First-principles data

crystal	symmetry	method	thin-film extinction coefficient (k) at λ = 365 nm	Re(ñ) of the film at 365 nm
Ag6Mg2Sb	P42/mnm	r2SCAN, with independent particles	2.97	1.28